DFT results

With r²SCAN molecular dynamics, we obtain for the recoil ejection of MoF from the surface of MoS2 monolayer with S partially exchanged for F (1.4 × 10¹⁴ cm⁻²) (kick along the outward normal to the group MoF as a whole with ligands that it shared with its neighbours, which has 5 Mo-S and 2 F-Mo bonds to the surface and whose Mo lies 1.58 Å below the highest atom, 1.40 nm² cell at 0 K, one trajectory after a recoil of 15.72 eV) a force on MoF at 10.24 fs (positive back toward the surface) of 10.68 eV/Å, a force on MoF at 22.61 fs (positive back toward the surface) of 7.63 eV/Å, a force on MoF at 40.31 fs (positive back toward the surface) of 0.92 eV/Å, a force on MoF at 54.83 fs (positive back toward the surface) of 0.32 eV/Å, a force on MoF at 73.6 fs (positive back toward the surface) of 1.09 eV/Å and a force on MoF at 91.1 fs (positive back toward the surface) of 1.42 eV/Å.